r²SCAN0 run on Mg2Pb3Se3TeS (space group Imm2) (remark: doubtful: it includes the strain energy of another functional's geometry) finished: mixing energy relative to Mg2Pb3Se3Te2 and Mg2Pb3Se3S2 in the Imm2 structure = 9.392 meV/atom